DFT results

| Crystal | Case | Method | Remark | Maximum recoil energy of any Mg target atom [eV] | Maximum recoil energy of any O target atom [eV] |
|---|---|---|---|---|---|
| pristine (100) facet of MgO | one impact of a neutral 15 eV Ar atom, incident along the normal, aimed at a point 0.1 Å from the highest atom, which is O, on a line that passes 0.09 Å from O at the top and 0.10 Å from Mg 2.1 Å below the top, slab at 0 K | r2SCAN molecular dynamics | the total energy wasn't well conserved; one trajectory, not a mean | 4.53 | 3.51 |